Computed values

formula & space group & theory & V/N [A^3/atom] \\
\hline
orthorhombic Y₅Pd₂Te₂ & Cmcm, No. 63 & DFT (r2SCAN) & 26.2 \\